Computed values

BaLaAl2Ge2 (No. 164); DFT-r2SCAN; D(E) averaged from about 0.4 eV below to about 0.4 eV above E_F 0.422 states/eV per atom
InSn (No. 59), Zn atom occupying an In lattice site (Zn_In), 12.5% Zn substitution; DFT (LDA); D(E) averaged from about 0.4 eV below to about 0.4 eV above E_F 0.452 states/eV per atom
TiS2, Ta atom occupying a Ti lattice site (Ta_Ti) in a sheet, 11.1% Ta substitution; DFT (LDA); D(E) averaged from about 0.4 eV below to about 0.4 eV above E_F 0.310 states/eV per atom
ordered Mg3Si1.5Ge0.5 (No. 38); DFT-PBEsol; D(E) averaged from about 0.4 eV below to about 0.4 eV above E_F 0.292 states/eV per atom; E_mix (ref. Mg3Si2 and Mg3Ge2, both P4/mbm) 1.933 meV atom⁻¹
Ru2Ni3Al5 (Cmmm); revTPSS; D(E) averaged from about 0.4 eV below to about 0.4 eV above E_F 0.433 states/eV per atom
Pt2NiCu2Al7 (No. 8), neutral Al-on-Cu antisite defect (Al_Cu) (next to 5 Al and 3 Ni), supercell of 36 atoms; HISS (remark: doubtful); D(E) averaged from about 0.4 eV below to about 0.4 eV above E_F 0.340 states/eV per atom
Zr2Ta4C5Si (No. 6), neutral vacancy on the Ta sublattice (V_Ta) (6-fold site), supercell of 24 atoms; DFT-HSE06; D(E) averaged from about 0.4 eV below to about 0.4 eV above E_F 0.228 states/eV per atom
ordered Ta0.5Nb0.5WSe4 (No. 156); GFN1-xTB (tight binding); D(E) averaged from about 0.4 eV below to about 0.4 eV above E_F 0.543 states/eV per atom
Ti4WC4N (No. 166), S atom occupying a N lattice site (S_N), 1 out of 4; DFT-PBEsol; D(E) averaged from about 0.4 eV below to about 0.4 eV above E_F 0.346 states/eV per atom
Mo7CrN8 (No. 156), Bi atom occupying a Mo lattice site (Bi_Mo) (site 3 of 3), 1 out of 14; DFT-r2SCAN; D(E) averaged from about 0.4 eV below to about 0.4 eV above E_F 0.377 states/eV per atom; spin polarisation of the electronic states near the Fermi level -17.23 %; cell spin magnetic moment 4.18 μ_B; highest spin magnetic moment among all atomic sites 2.155 μ_B
HfNbMo2N4 (No. 156), neutral vacancy on the Mo sublattice (V_Mo) (site 1 of 2), supercell of 32 atoms; DFT-r2SCAN; D(E) averaged from about 0.4 eV below to about 0.4 eV above E_F 0.405 states/eV per atom
Mn5Si3-type Zr5Si3, Ru atom occupying a Zr lattice site (Ru_Zr) (8-fold site), 5% Ru substitution; HISS; D(E) averaged from about 0.4 eV below to about 0.4 eV above E_F 0.409 states/eV per atom
ScAuZnIn (No. 216), Hg atom occupying a Zn lattice site (Hg_Zn), 1 out of 8; HISS; D(E) averaged from about 0.4 eV below to about 0.4 eV above E_F 0.268 states/eV per atom
TiCu2(0 1 0) surface (No. 63), film thickness 9.0 Å; DFT-r2SCAN; D(E) averaged from about 0.4 eV below to about 0.4 eV above E_F 0.628 states/eV per atom
Zr6C3N (No. 5); AM05; D(E) averaged from about 0.4 eV below to about 0.4 eV above E_F 0.475 states/eV per atom
Y5Au2Sb (No. 140); r²SCAN+SOC; D(E) averaged from about 0.4 eV below to about 0.4 eV above E_F 0.763 states/eV per atom
ordered HfNbSe0.5S1.5Te2 (No. 1); rVV10 (remark: doubtful: the average over energy may be far from the value at the Fermi level itself, and can even change the other way); D(E) averaged from about 0.4 eV below to about 0.4 eV above E_F 0.518 states/eV per atom
Mg5Pt6Al (Immm); DFT-HSE06; D(E) averaged from about 0.4 eV below to about 0.4 eV above E_F 0.174 states/eV per atom
Ta2AlC MAX phase (No. 194), Li atom occupying a Ta lattice site (Li_Ta), 1 out of 16; DFT-PBEsol; D(E) averaged from about 0.4 eV below to about 0.4 eV above E_F 0.303 states/eV per atom
Ti5Nb2Au (No. 139), neutral vacancy on the Ti sublattice (V_Ti) (next to 8 Ti), supercell of 32 atoms; TM; D(E) averaged from about 0.4 eV below to about 0.4 eV above E_F 1.435 states/eV per atom
ordered Mg0.5Cd0.5S0.75Te0.25 (No. 65), neutral vacancy on the S sublattice (V_S) (next to 2 Cd and 4 Mg), supercell of 32 atoms; r²SCAN-L; D(E) averaged from about 0.4 eV below to about 0.4 eV above E_F 0.113 states/eV per atom
6R-TaS2, Nb atom occupying a Ta lattice site (Nb_Ta) (site 2 of 2), 1 out of 8; rVV10; D(E) averaged from about 0.4 eV below to about 0.4 eV above E_F 0.532 states/eV per atom
Ta4VCrC4 (R-3m), neutral H interstitial, 40-atom cell; DFT-PBEsol; D(E) averaged from about 0.4 eV below to about 0.4 eV above E_F 0.513 states/eV per atom; spin polarisation of the electronic states near the Fermi level 29.46 %; cell spin magnetic moment 5.89 μ_B; highest spin magnetic moment among all atomic sites 1.394 μ_B
Ca4MgAu (No. 216), Al atom occupying a Mg lattice site (Al_Mg), 1 out of 4; GAM; D(E) averaged from about 0.4 eV below to about 0.4 eV above E_F 0.856 states/eV per atom
In3Al5N7P (P3m1), neutral Al vacancy (site 5 of 5), 48-atom cell; DFT-HSE06; D(E) averaged from about 0.4 eV below to about 0.4 eV above E_F 0.072 states/eV per atom
Sc6Sn2O (No. 225), neutral vacancy on the Sn sublattice (V_Sn), supercell of 36 atoms; DFT-PBEsol; D(E) averaged from about 0.4 eV below to about 0.4 eV above E_F 1.123 states/eV per atom
SrMgRh4 (No. 216), neutral vacancy on the Rh sublattice (V_Rh), supercell of 24 atoms; DFT-PBEsol; D(E) averaged from about 0.4 eV below to about 0.4 eV above E_F 1.048 states/eV per atom
Nb4AuSiC2 (No. 187); rMS-RPBEl; D(E) averaged from about 0.4 eV below to about 0.4 eV above E_F 0.472 states/eV per atom
Ti4Ru5Al (P4/mmm); DFT-HSE06; D(E) averaged from about 0.4 eV below to about 0.4 eV above E_F 0.193 states/eV per atom; Hill-averaged shear modulus G_H 127.7 GPa; Young's modulus (Voigt–Reuss–Hill average) 325.5 GPa; elastic constant C11 471.1 GPa; elastic constant C12 128.8 GPa; elastic constant C13 126.0 GPa
Mo3ReS5Se3 (No. 8), neutral vacancy on the S sublattice (V_S) (site 5 of 5), supercell of 24 atoms; DFT-HSE06; D(E) averaged from about 0.4 eV below to about 0.4 eV above E_F 0.289 states/eV per atom
Hf2TiNi4Ge4 (Immm); DFT-PBEsol; D(E) averaged from about 0.4 eV below to about 0.4 eV above E_F 0.453 states/eV per atom
Ba3ScPb2O9 (P-3m1), Sb substituting for Pb, 1 in 4; AM05; D(E) averaged from about 0.4 eV below to about 0.4 eV above E_F 0.559 states/eV per atom